Relaxed structures from a DFT study of these cases:
- MoF6 adsorbed on a full inhibitor layer of ethanol (bound by EtOH → C2H5O* + ½ H2; 6.7 per nm²) on bare W(110)
- the reaction MoF6 → MoF5* + F* at a full inhibitor layer of ethanol (bound by EtOH → C2H5O* + ½ H2; 6.7 per nm²) on bare W(110)
- the reaction MoF6 → MoF6* (between the inhibitors) at a full inhibitor layer of ethanol (bound by EtOH → C2H5O* + ½ H2; 6.7 per nm²) on bare W(110)
- the reaction [C2H5O]* + MoF6 → F* + [C2H5O]MoF5 at a full inhibitor layer of ethanol (bound by EtOH → C2H5O* + ½ H2; 6.7 per nm²) on bare W(110)
- MoF6 adsorbed on a full inhibitor layer of ethanol (bound by EtOH → C2H5O* + ½ H2; 6.7 per nm²), less one molecule per cell, on bare W(110)
- the reaction [C2H5O]* + MoF6 → F* + [C2H5O]MoF5* at a full inhibitor layer of ethanol (bound by EtOH → C2H5O* + ½ H2; 6.7 per nm²), less one molecule per cell, on bare W(110)
- the reaction MoF6 → MoF5* + F* at a full inhibitor layer of ethanol (bound by EtOH → C2H5O* + ½ H2; 6.7 per nm²), less one molecule per cell, on bare W(110)

They can include metastable forms and reference structures, such as a clean host or a free molecule. Learned potentials proposed many of the starting structures, and made any amorphous part.

A slab (C16FH40O8W84), relaxed in r2SCAN+rVV10 with the first 42 atoms held:
149
Lattice="12.9382 0 0 -5.9863 11.47 0 0 0 27.5" pbc="T T F"
W 3.862 0.273 6
W 11.586 0.819 6
W 6.373 1.365 6
W 1.159 1.912 6
W 8.883 2.458 6
W 3.669 3.004 6
W -1.545 3.55 6
W 6.179 4.096 6
W 0.965 4.643 6
W 8.69 5.189 6
W 3.476 5.735 6
W -1.738 6.281 6
W 5.986 6.827 6
W 0.772 7.374 6
W 8.497 7.92 6
W 3.283 8.466 6
W -1.931 9.012 6
W 5.793 9.558 6
W 0.579 10.104 6
W -4.635 10.651 6
W 3.09 11.197 6
W 0 0 8.235
W 7.724 0.546 8.235
W 2.51 1.092 8.235
W 10.235 1.639 8.235
W 5.021 2.185 8.235
W -0.193 2.731 8.235
W 7.531 3.277 8.235
W 2.317 3.823 8.235
W 10.042 4.37 8.235
W 4.828 4.916 8.235
W -0.386 5.462 8.235
W 7.338 6.008 8.235
W 2.124 6.554 8.235
W -3.09 7.101 8.235
W 4.635 7.647 8.235
W -0.579 8.193 8.235
W 7.145 8.739 8.235
W 1.931 9.285 8.235
W -3.283 9.832 8.235
W 4.441 10.378 8.235
W -0.772 10.924 8.235
W 8.884 2.457 10.442
W 3.87 0.274 10.499
W 11.572 0.807 10.489
W 6.371 1.357 10.458
W 1.16 1.913 10.484
W 3.685 3.01 10.534
W -1.552 3.544 10.478
W 6.164 4.085 10.505
W 0.952 4.633 10.476
W 8.697 5.2 10.466
W 3.472 5.726 10.46
W -1.732 6.292 10.47
W 5.981 6.814 10.461
W 0.761 7.367 10.476
W 8.505 7.93 10.457
W 3.294 8.471 10.474
W -1.936 9.007 10.483
W 5.785 9.545 10.499
W 0.579 10.072 10.456
W -4.641 10.655 10.465
W 3.097 11.177 10.478
W 7.691 0.533 12.51
W 0.05 0.065 12.62
W 7.525 3.234 12.634
W 2.347 3.868 12.62
W 10.008 4.399 12.557
W 7.353 6.084 12.583
W 2.151 6.467 12.583
W 4.58 7.575 12.604
W 7.049 8.689 12.62
W -3.263 9.861 12.636
W 2.383 1.033 12.678
W 10.228 1.657 12.697
W -0.348 2.706 12.676
W -0.348 5.475 12.697
W -3.127 7.112 12.691
W -0.548 8.128 12.67
W 1.933 9.308 12.695
W -0.815 10.931 12.658
W 5.107 2.098 12.784
W 4.855 4.872 12.8
W 4.333 10.376 12.786
O 6.253 10.132 14.009
O 6.775 4.765 14.091
O 2.335 2.495 14.172
O -0.307 4.071 14.322
O -3.544 8.574 14.293
O 0.678 8.779 14.339
O 10.204 0.369 14.376
O 4.913 0.672 14.371
F 4.734 3.403 14.384
H 10.668 3.959 14.979
H 8.302 0.013 15.089
H 1.299 6.945 15.077
H 6.577 1.307 15.41
C -1.241 3.997 15.395
C 7.167 5.138 15.436
H -1.787 8.646 15.375
C 6.301 9.866 15.435
C 9.3 0.279 15.473
C 5.735 0.617 15.543
C 1.944 2.446 15.543
H 8.256 5.014 15.473
H 6.94 6.204 15.547
C 0.991 7.942 15.451
C -2.861 8.826 15.524
H 0.869 2.246 15.576
H 8.954 2.392 15.642
H 6.926 8.978 15.566
H 0.152 11.07 15.614
H 1.83 4.576 15.731
H 2.981 8.68 15.722
H 5.283 9.608 15.738
H -1.289 6.094 15.782
H -2.978 9.89 15.767
H -1.088 3.043 15.912
H -5.072 11.259 15.86
H 12.22 0.454 16.026
H 2.46 1.592 15.989
H 0.071 7.793 16.026
H 3.636 10.913 16.103
C 6.851 11.04 16.196
C 9.249 1.554 16.28
H 6.642 3.256 16.333
C 2.287 3.733 16.254
H 3.364 3.891 16.276
C -1.103 5.169 16.333
H -3.405 6.905 16.31
C 2.072 8.542 16.315
C 6.478 4.32 16.497
H 5.407 4.511 16.511
C -3.42 7.95 16.623
H 10.219 1.777 16.728
H 4.555 1.982 16.72
H 1.76 9.508 16.721
C 4.949 0.968 16.785
H -0.106 5.215 16.774
H 4.119 0.273 16.929
H 8.489 8.222 16.863
H 8.517 1.45 17.086
H -1.837 5.088 17.139
H 2.295 7.869 17.147
H 1.908 3.701 17.279
H 6.873 10.812 17.265
H 6.896 4.59 17.471
H -2.818 8.049 17.53
H 5.6 0.906 17.661
